Calculated properties

When Ti2TaSi5Ge (space group P1) is calculated with WC (remark: doubtful: it includes the strain energy of another functional's geometry), the E_mix (ref. Ti2TaGe6 and Ti2TaSi6, both C222) is 8.741 meV per atom.